First-principles data

Task: estimate the HSE06 ΔSCF on r2SCAN geometries result for the O vacancy neighboring P substituting for Si in ZrSiO₄ in I4₁/amd (charge -3, atom: P with 1 O at 1.68 Å and 1 Zr at 2.40 Å, part of the defect) (remark: such values missed their lab check, which had only other elements).
Answer: P 2p core-level shift with respect to P_Si in the +1 charge state -7.38 eV

Q: What does r2SCAN with semicore states give for a Ga atom (bonded to 4 O at 1.80 to 1.90 Å) (the lower in coupling of 2 such) in amorphous oxide with a metal composition of In:Ga:Zn = 1:4:1 (defect-free, quenched sample 8) (remark: such values missed their lab check; a learned potential made the glass)?
A: The NQCC C_Q for Ga-71 is -20.9 MHz.

Q: What does rev-vdW-DF2 give for CoH(PF₃)₄(ads) → Co(PF₃)₄(ads) + H(ads) on Si-terminated CoSi₂(111), N(CH₃)₂-precovered at 2.7 nm⁻² (1.49 nm² cell) (remark: this method missed its lab check on clean surfaces' barriers)?
A: The activation barrier relative to the adsorbed reactant is 0.14 eV, the saddle-point energy with respect to the gaseous reactant is -0.67 eV and the TS energy shift, covered minus clean surface, gas-referenced is -1.00 eV.

Task: estimate the RPBE//rev-vdW-DF2 result for SiH₃ on tetragonal MoSi₂(112), Si-terminated, precovered with C₆H₆ (1.8 nm⁻²) (1.65 nm² cell) (remark: the same calculation in rev-vdW-DF2 missed its lab check on clean surfaces; an adsorbed state may be short-lived).
Answer: ΔE_form (ref. SiH₄(g) and H₂(g)) -0.18 eV

Q: What does HSE06 ΔSCF on r2SCAN geometries give for a Ga atom (neighbours O at 1.80, 1.82, 1.82 and 1.88 Å; nearest metal Ga at 2.89 Å; 2.51 Å from the defect) at interstitial H (charge +1; as a hydroxyl; nearest metals Ga at 2.5 Å, Ga at 2.5 Å, Ga at 2.8 Å, Ga at 2.9 Å and Ga at 3.2 Å) in Ga₂O₃ in the amorphous phase (remark: not checked against measurements; a learned potential made the glass; includes a lasting rearrangement of the glass; without the cell's charged background, about 0.2 eV higher per unit of positive charge)?
A: The Ga 2p chemical shift in binding energy, referenced to the average of all Ga sites in the defect-free film is 0.51 eV.

Q: What does LC-ωPBE-D3(BJ)/SMD//B3LYP-D4 give for the aqueous cleavage of the Si-O bond of Si(CH=CH2)(CH3)2-OSiH3 (a cluster model of a silylated oxide or low-k film) by water (helped by H3PO4) (3 further explicit waters, etchant at 1 mol/L, associative path) (remark: this method missed its lab check; the change with temperature is unreliable)?
A: The lg(k/s⁻¹) per bond from Eyring theory at 80 °C and c(etchant) = 1 mol/L is -3.7 and the lg(k/s⁻¹) per bond from Eyring theory at 160 °C and c(etchant) = 1 mol/L is -2.5.

Task: estimate the B3LYP-D4/C-PCM result for the intermediate in the aqueous oxidation of the Si-Si bond of SiH(OH)-Si on an edge of a ten-atom cage cut from silicon and capped with H, as on a (100) face (a cluster model of silicon) by H2O2 with HF (3 further explicit waters, etchant at 1 mol/L, its parts already together, multistep oxidation; at this point: adduct).
Answer: Si-Si bond distance (bond to the leaving group) 2.364 Å

Task: estimate the r2SCAN ΔSCF on r2SCAN+rVV10 geometries result for a Hf atom (bonded to 4 N, and to 2 N of the surface) of intact adsorbed Hf(NEtMe)4 on bare AlN(10-10) (coverage 0.59 per nm²) (remark: its lab check passed, but had no case like this; partly dissociated, with a bond stretched by over 18%; its calibration, in a metal, may not carry over; at best metastable, as a reacted form is lower; less sure for a transition metal in a compound).
Answer: Hf 4f7/2 BE (vs. E_vac of the adsorbate-free surface, one-point calibration to experiment) 21.67 eV